Compound, Symmetry, System, measured, Functional, Remark, Surface energy [J/m^2]
Ga5P4As, I-4m2, "(100) surface, 7.8 Å film", -, AM05, doubtful: it includes the strain energy of another functional's geometry, 0.8
Ti4Nb3, I4/mmm, "(001) surface, 11.1 Å film", -, r²SCAN, -, 2.6
HfN2Y (11-20) surface, "R-3m, rhombohedral", 8.2 Å thick layer, -, SevenNet-0 (machine-learned potential), -, 1.9
Au2Mg4Pd (0001) surface, "R-3m, rhombohedral", 14.6 Å thick layer, -, DFT-LDA, doubtful: it includes the strain energy of another functional's geometry, 0.9
VPd5Au2, I4/mmm, "(100) surface, 5.9 Å film", -, PET-OMat-S (machine-learned potential), -, 1.5
IrPd2Sn4 (10-11) surface, "R-3m, rhombohedral", 10.8 Å thick layer, -, HSE12, doubtful: it includes the strain energy of another functional's geometry, 0.9
Au2Ag3Cu2, Cmmm, "(100) surface, 10.2 Å film", -, PET-OMAD-S (machine-learned potential), -, 1.3
Co5Cr (010) surface, "Cm, monoclinic", 4.9 Å thick layer, -, vdW-DF2, doubtful: it includes the strain energy of another functional's geometry, 2.2
BaIn5Rh2 (010) surface, "Immm, orthorhombic", 11.7 Å thick layer, -, GGA-PBEsol, -, 1.0
Ba2Ag3In6, P-62m, "(10-10) surface, 7.4 Å film", -, HISS, doubtful: it includes the strain energy of another functional's geometry, 0.6
CHfNTi (110) surface, "P4/mmm, tetragonal", 6.6 Å thick layer, -, r²SCAN, -, 1.7
Au4Cu (101) surface, "I4/mmm, tetragonal", 8.5 Å thick layer, Cu0.2Au0.8 (alloy): mean surface energy 1.14 J/m² (1123 K), HSE, doubtful: it includes the strain energy of another functional's geometry, 1.1
Pb2STe, C2/m, "(001) surface, 14.3 Å film", -, r²SCAN, -, 0.3
AlPd2SrZn (100) surface, "I-4m2, tetragonal", 4.2 Å thick layer, -, GGA-PBEsol, -, 1.1
Ag3Sn (0001) surface, "P6_3/mmc, hexagonal", 9.5 Å thick layer, -, WC, -, 0.8
Ba3Ge2Mg (010) surface, "Ibam, orthorhombic", 7.7 Å thick layer, -, GGA-PBEsol, -, 0.4
Al2Ti (010) surface, "Pmmn, orthorhombic", 9.4 Å thick layer, -, GGA-PBEsol, -, 1.7
Al2CoRh (110) surface, "Fm-3m, cubic", 8.2 Å thick layer, -, r²SCAN, -, 2.2
Ni2PdTi3 (110) surface, "P4/mmm, tetragonal", 7.9 Å thick layer, -, HSEsol, doubtful: it includes the strain energy of another functional's geometry, 1.8
Pd3Se (100) surface, "Cmcm, orthorhombic", 11.5 Å thick layer, -, r²SCAN, -, 1.4
Co3Ni3Pd (100) surface, "I4mm, tetragonal", 5.0 Å thick layer, -, MACE-MPA-0 (machine-learned potential), -, 2.1
AgF4Pd (100) surface, "C2/m, monoclinic", 3.6 Å thick layer, -, r²SCAN, doubtful: it includes the strain energy of another functional's geometry, 0.2
AlTi3 (10-11) surface, "P6_3/mmc, hexagonal", 10.1 Å thick layer, -, HISS, -, 2.4
Al2As2InN (010) surface, "Cm, monoclinic", 7.5 Å thick layer, -, GGA-PBEsol, -, 0.6
V3Ru, Fm-3m, "(110) surface, 10.4 Å film", -, GGA-PBEsol, -, 3.1
In3PdRh2Y3 (10-10) surface, "P-62m, hexagonal", 12.9 Å thick layer, -, WC, doubtful: it includes the strain energy of another functional's geometry, 1.5
Ca2MgIn6, P-3m1, "(10-10) surface, 11.1 Å film", -, HSE, doubtful: it includes the strain energy of another functional's geometry, 0.5
NbTaVW (110) surface, "F-43m, cubic", 4.5 Å thick layer, -, r²SCAN+SOC, -, 2.7
VNiGa, P63/mmc, "(11-20) surface, 8.2 Å film", -, WC, doubtful: it includes the strain energy of another functional's geometry, 1.9
MgZn4S3Te2, R3m, "(11-20) surface, 6.0 Å film", -, GGA-PBEsol, -, 0.3
O3Sr2Zn (001) surface, "C2/c, monoclinic", 11.8 Å thick layer, -, rigid-ion Morse (force field), -, 1.0
Ir5Sc4Y (101) surface, "P4/mmm, tetragonal", 9.5 Å thick layer, -, SevenNet-l3i5 (machine-learned potential), -, 1.8